First-principles data

Task: estimate the DFT-r2SCAN result for Sr3HfZrO7 [#107].
Answer: mass per unit volume 6.026 g/cm^3, average nearest-neighbor distance ⟨dNN⟩ 2.191 Å, unit-cell parameter a 4.118 Å, c-axis lattice parameter 20.95 Å and ⟨dNN⟩ (Zr site, 6-fold coordination) 2.071 Å

Task: estimate the r²SCAN+rVV10 result for In2B2N3As [#156].
Answer: mass per unit volume 5.754 g/cm^3, average nearest-neighbor distance ⟨dNN⟩ 1.877 Å, unit-cell parameter a 2.722 Å, c-axis lattice parameter 16.56 Å and avg. 1NN shell distance (N site) 1.594 Å

Task: estimate the r²SCAN+D3(BJ) result for Ti2Sn2S7Se [#156].
Answer: mass per unit volume 4.089 g/cm^3, average nearest-neighbor distance ⟨dNN⟩ 2.508 Å, unit-cell parameter a 3.567 Å, c-axis lattice parameter 23.46 Å and ⟨dNN⟩ (Ti site, 6-fold coordination) 2.455 Å

Q: What does DFT-r2SCAN give for Hf2Si3N5 [#139]?
A: The mass per unit volume is 8.302 g/cm^3, the average nearest-neighbor distance ⟨dNN⟩ is 1.887 Å, the unit-cell parameter a is 2.922 Å, the c-axis lattice parameter is 23.96 Å and the ⟨dNN⟩ (Si site, 6-fold coordination) is 2.022 Å.

Q: What does DFT-r2SCAN give for Cu2FeAlO4 [#149]?
A: The mass per unit volume is 5.357 g/cm^3, the average nearest-neighbor distance ⟨dNN⟩ is 1.873 Å, the unit-cell parameter a is 5.088 Å and the c-axis lattice parameter is 11.36 Å.

Task: estimate the DFT-PBEsol result for GdPdSn [#189].
Answer: mass per unit volume 9.865 g/cm^3, average nearest-neighbor distance ⟨dNN⟩ 2.862 Å, unit-cell parameter a 7.459 Å, c-axis lattice parameter 4.008 Å and ⟨dNN⟩ (Sn site, 12-fold coordination) 3.129 Å

Task: estimate the DFT-r2SCAN result for Ru4Co2MnNi [Amm2] (remark: doubtful).
Answer: mass per unit volume 10.62 g/cm^3, average nearest-neighbor distance ⟨dNN⟩ 2.556 Å, unit-cell parameter a 4.195 Å, b-axis length 5.370 Å, c-axis lattice parameter 8.830 Å and ⟨dNN⟩ (Mn site, 12-fold coordination) 2.607 Å

Q: What does DFT-r2SCAN give for PdCuIn2Bi4 [#156]?
A: The mass per unit volume is 9.615 g/cm^3, the average nearest-neighbor distance ⟨dNN⟩ is 2.877 Å, the unit-cell parameter a is 4.499 Å, the c-axis lattice parameter is 12.17 Å and the ⟨dNN⟩ (Pd site, 8-fold coordination) is 2.863 Å.